crystal & space group & system & theory & remark & result \\
\hline
Re on Mo's site in free-standing monolayer 2H-MoSe2 & - & - & r²SCAN+rVV10 & - & thermodynamically stable charge state with the Fermi level at mid-gap 1 e \\
aqueous [Sn(C2H8N2)(H2O)2]²⁺ & - & distorted seesaw, singlet, ligand bound by 2 amine N; ligand, in any protonation state: ethylenediamine & ωB97M-V/SMD//B3LYP-D4 with no outer waters & - & intrinsic atomic orbital partial charge on tin 1.14 e; intrinsic atomic orbital charge on the ethylenediamine ligand 0.59 e; mean IAO partial charge on the H₂O ligands 0.14 e; intrinsic atomic orbital (IAO) charge of the most positive hydrogen 0.433 e \\
interstitial O$_2$ in amorphous In-Zn-O (In:Zn = 5:1) & - & at a site beside a void where it rests at charge 0 as a triplet O2 molecule, with O bonded to no metal, and O bonded to no metal & DFT (r2SCAN) & a learned potential made the glass; not checked against measurements, and a related check on crystals missed; one site in one model & (0/−2) charge transition level below the CBM 0.31 eV \\
gas-phase reaction LaCp3(OH2) → LaCp3 + H2O & - & - & a collision-limit estimate on PBE0-D3(BJ) & not checked against measurements & upper bound on log10(k∞/s⁻¹) at 200 °C 10.4; upper bound on log10(k∞/s⁻¹) at 300 °C 11.3; upper bound on log10(k∞/s⁻¹) at 400 °C 12.0 \\
wurtzite zinc oxide & P6$_3$mc, #186 & As$_{Zn}$ center, charge +1, no free-carrier scattering, averaged over directions & r²SCAN + T-matrix and Boltzmann transport & this method missed its lab check on dopants that give free carriers; the defect's scattering is probably a little low & number density of defects degrading the 300 K lattice thermal conductivity by 10% 7.7e+18 per cm³; number density of defects degrading the 300 K lattice thermal conductivity by 50% 1.1e+20 per cm³ \\
aniline adsorbed on bare amorphous InGaZnO4 & - & coverage 0.86 per nm², intact & r²SCAN+rVV10 & one small patch, and a learned potential made the glass & deformation energy of the surface 0.25 eV; E$_{def}$(adsorbate) 0.08 eV; adsorbate-surface interaction energy relative to the deformed fragments -2.38 eV; non-local dispersion part of the adsorption energy -0.43 eV \\
α-aluminum fluoride & - & C$_{i}$ center & DFT (r2SCAN) & the guest may have taken a host atom's site & QTAIM charge of the C atom with the defect in the +4 charge state 2.63 e \\
H-terminated Si(110) & - & reaction PH3(g) + H* → PH2* + H2(g) (exchange with a surface group; the two bonds swap partners) at a surface Si atom, 1.25 nm² cell & transition-state theory on ωB97M-V//r²SCAN+rVV10 with a CCSD(T) cluster correction & not checked against measurements & log10 of the gas-surface reaction rate in s⁻¹ per free site at a reactant gas pressure of 1 Torr and 400 °C -15.0; log10 of the gas-surface reaction rate in s⁻¹ per free site at a reactant gas pressure of 1 Torr and 600 °C -10.8; log10 of the gas-surface reaction rate in s⁻¹ per free site at a reactant gas pressure of 1 Torr and 800 °C -8.1; log10 of the gas-surface reaction rate in s⁻¹ per free site at a reactant gas pressure of 1 Torr and 1000 °C -6.2 \\
amorphous In-Ga mixed oxide with a molar In-to-Ga ratio of 1:2 & - & O atom (bonded to 2 In and 2 Ga at 1.91 to 2.28 Å), defect-free, quenched sample 2 & LAK on r²SCAN geometries & such values missed their lab check; a learned potential made the glass & C_Q(¹⁷O) 2.12 MHz \\
(101) face of α-cristobalite (SiO$_2$) bearing 4.9 OCH$_3$ groups per square nanometer & - & reaction OMe* + aniline → NHPh* + MeOH, 1.63 nm² cell, gas at 10 Pa & transition-state theory on optB88-vdW//r²SCAN+rVV10 & r2SCAN+rVV10 missed its lab check on sticking probabilities & Arrhenius activation energy for reaction from the adsorbed state (250 °C) 1.88 eV; base-10 logarithm of the unimolecular rate constant from the adsorbed state in s⁻¹ at 250 °C -7.6; log10 of the reverse rate constant in s⁻¹ at 250 °C -2.3; log10 of the reactive sticking probability at 250 °C -18.4 \\
gas-phase dissociation AlH(OMe)2⁺ → Al(OMe)2 + H⁺ & - & - & ωB97M-V//ωB97X-D3(BJ) & not checked against measurements & reaction energy for dissociation at 0 K 7.48 eV \\
interstitial O$_2$ in amorphous In-Zn-O (In:Zn = 2:1) & - & at a site beside a void where it rests at charge 0 as a triplet O2 molecule, with O bonded to Zn at 2.18 Å, In at 2.62 Å, and O bonded to In at 2.59 Å & HSE06 (relaxed in HSE06) & a learned potential made the glass; not checked against measurements, and a related check on crystals missed; one site in one model & (0/−2) charge transition level below the CBM 0.46 eV \\